DFT results

Formula & Symmetry & Theory & Remark & Net moment [μB per atom] \\
\hline
SbSeS5 & P1, triclinic & r2SCAN+rVV10 & - & 0.00 \\
Sc3Pd2In3 & P-62m & DFT (r2SCAN) & - & 0.00 \\
ZnNiSi2O6 & C2/c, monoclinic & DFT (r2SCAN) & - & 0.00 \\
Ra2IrO5 & Pnma & DFT (r2SCAN) & - & 0.00 \\
Ba2LaAg5S6 & C2/m, monoclinic & DFT (r2SCAN) & - & 0.00 \\
ScGeTe4 & Cmc21 & r2SCAN+D4 & - & 0.00 \\
RbLaNb2O7 & Imma, orthorhombic & r2SCAN+rVV10 & - & 0.00 \\
CuAu-ordered GaAlAs2 & - & r2SCAN+rVV10 & - & 0.00 \\
CsTlTe5 & Cmcm & r2SCAN+rVV10 & - & 0.00 \\
Cu2GaO2(BO3) ludwigite & - & r2SCANh & - & 0.00 \\
Ca2Co(SO3)3 & P-1 & r2SCAN+U & the magnetic order is undecided & 0.20 \\
Sr4SnN4 & P-1, triclinic & r2SCAN+U & - & 0.00 \\
Ca2Au7Al3 & P-6m2, hexagonal & DFT (r2SCAN) & - & 0.00 \\
YWB4 & Pbam, orthorhombic & DFT (r2SCAN) & - & 0.00 \\
Sc2Si & Pnma & DFT (r2SCAN) & - & 0.61 \\
Sc2NiS & R-3m, rhombohedral & DFT (r2SCAN) & - & 0.00 \\
ThMnSi2 & Cmcm, orthorhombic & DFT (r2SCAN) & - & 0.00 \\
ZnBeTe2 & I-42d, tetragonal & r2SCAN+rVV10 & - & 0.00 \\
Mg2InGe2 & P4/mbm, tetragonal & DFT (r2SCAN) & - & 0.00 \\
HgAu2SnTeS3 & Cm & r2SCAN+rVV10 & - & 0.00 \\
HgBe2Te3 & Cc, monoclinic & hybrid DFT (HSE06) & - & 0.00 \\
Zn3In2Te6 & Cm, monoclinic & DFT (r2SCAN) & - & 0.00 \\
Ga8SbAs7 & P-42m, tetragonal & r2SCAN+rVV10 & - & 0.00 \\
Na2Y2B2TeO10 & P2_1/c, monoclinic & r2SCAN+rVV10 & - & 0.00 \\
CsRbO6 & I4/mcm, tetragonal & r2SCAN+rVV10 & the magnetic order is undecided & 0.12 \\
Mn3Pd5 & P4/mmm, tetragonal & DFT (r2SCAN) & - & 0.54 \\
rock-salt ScN & Fm-3m & hybrid DFT (HSE06) & - & 0.00 \\
ZrTi3As2 & I4mm, tetragonal & r2SCAN+rVV10 & - & 0.00 \\
CaY2O4 & Cmce, orthorhombic & hybrid DFT (HSE06) & - & 0.00 \\
LaPtSi2 & Cmcm, orthorhombic & DFT (r2SCAN) & - & 0.00 \\
In6WO12 & R-3, rhombohedral & r2SCANh & - & 0.00 \\
KTbO2 & R-3m & hybrid DFT (HSE06) & 4f moments left out & 0.00 \\